Computed values

unstrained Si<sub>0.75</sub>Ge<sub>0.25</sub>(001) with an overlayer of SiO<sub>2</sub>, Ge atom (bonded to 2 Si at 2.40 to 2.45 Å and 1 Ge at 2.48 Å; 0.0 Å from the defect's centre; 1.0 Å into the Si0.75Ge0.25 from the interface) at a Ge dangling bond (backed by two Si and one Ge) (charge -1; 1.0 Å into the Si0.75Ge0.25 from the interface) in a stack | HSE06 (remark: one small model of the interface; the alloy is an ordered stand-in) | ground-state IAO charge of Ge: -0.24 e
coherent Si<sub>0.5</sub>Ge<sub>0.5</sub>/Si(001) heterostructure with Si<sub>0.5</sub>Ge<sub>0.5</sub> strained to the substrate, Ge atom (bonded to 2 Si at 2.38 Å and 2 Ge at 2.42 to 2.44 Å; 4.4 Å from the defect's centre; 0.7 Å into the Si0.5Ge0.5 from the interface) at interstitial H (charge -1; 0.5 Å into the Si from the interface) in a stack | HSE06 (remark: one small model of the interface) | ground-state IAO charge of Ge: -0.04 e
SiO<sub>2</sub>-on-germanium system with (001) substrate orientation, Ge atom (bonded to 1 P at 2.40 Å and 3 Ge at 2.45 to 2.48 Å; bonded to the added P; 2.0 Å into the Ge from the interface) at a Ge dangling bond (backed by two Ge and one O) with P in place of the Ge (charge 0; 0.6 Å into the Ge from the interface) in a stack | HSE06 (remark: one small model of the interface) | ground-state IAO charge of Ge: -0.04 e